At the r²SCAN50+SOC level, MgY2SiO6 (space group R-3) shows a calculated band gap of 10.4 eV.